Simulation summary

transition-state theory on rev-vdW-DF2//r2SCAN+rVV10 run on bare (0001) face of low quartz (SiO₂) terminated by siloxane groups, reaction ZrCl4 → ZrCl3* + Cl* (dissociative adsorption), periodic cell with a 1.44 nm² cross section (remark: r2SCAN+rVV10 missed its lab check on barriers; may be largely strain) finished: lg(r/s⁻¹) per vacant site for reaction from the gas phase at 100 °C and 1 Torr = -45.0, lg(r/s⁻¹) per vacant site for reaction from the gas phase at 200 °C and 1 Torr = -35.4, lg(r/s⁻¹) per vacant site for reaction from the gas phase at 300 °C and 1 Torr = -29.1, lg(r/s⁻¹) per vacant site for reaction from the gas phase at 400 °C and 1 Torr = -24.6, log10 k for the surface reaction of the adsorbed reactant (k in s⁻¹, 100 °C) = -37.9, log10 k for the surface reaction of the adsorbed reactant (k in s⁻¹, 200 °C) = -27.4
transition-state theory on rev-vdW-DF2//r2SCAN+rVV10 run on Si(110), with one H on each top Si atom, etch step (*Si)(*SiH)2Si(NH2) + HCl(g) → (*Si)(*SiH)SiCl(NH2) + *SiH2 (HCl breaking the Si-Si chain bond), 1.25 nm² cell (remark: r2SCAN+rVV10 missed its lab check on barriers) finished: log10 of the rate of passage through the TS in s⁻¹ per free site from the gas-phase reactant at 1 Torr and 25 °C = -17.0, log10 of the rate of passage through the TS in s⁻¹ per free site from the gas-phase reactant at 1 Torr and 250 °C = -8.5, log10 of the rate of passage through the TS in s⁻¹ per free site from the gas-phase reactant at 1 Torr and 600 °C = -3.9, log₁₀ of the surface reaction rate constant k (s⁻¹) from the adsorbed state at 25 °C = -13.3, log₁₀ of the surface reaction rate constant k (s⁻¹) from the adsorbed state at 250 °C = -2.1, log₁₀ of the surface reaction rate constant k (s⁻¹) from the adsorbed state at 600 °C = 4.0
transition-state theory on rev-vdW-DF2//r2SCAN+rVV10 run on F-terminated Ge(110) (one F per surface Ge atom), etch step (*Ge)(*GeF)2GeF + HF(g) → (*GeF)2GeF2 + *GeH (HF breaking the Ge-Ge back bond), periodic slab with a lateral area of 1.36 nm² (remark: r2SCAN+rVV10 missed its lab check on barriers) finished: log10 of the rate of passage through the TS in s⁻¹ per free site from the gas-phase reactant at 1 Torr and 25 °C = -8.7, log10 of the rate of passage through the TS in s⁻¹ per free site from the gas-phase reactant at 1 Torr and 250 °C = -3.5, log10 of the rate of passage through the TS in s⁻¹ per free site from the gas-phase reactant at 1 Torr and 600 °C = -0.7, log₁₀ of the surface reaction rate constant k (s⁻¹) from the adsorbed state at 25 °C = -3.3, log₁₀ of the surface reaction rate constant k (s⁻¹) from the adsorbed state at 250 °C = 3.6, log₁₀ of the surface reaction rate constant k (s⁻¹) from the adsorbed state at 600 °C = 7.3